{"compound": "CdZnSeTe", "space_group": "P3m1, trigonal", "method": "PET-OMAD-S (machine-learned potential)", "formation energy [eV/atom]": -0.43}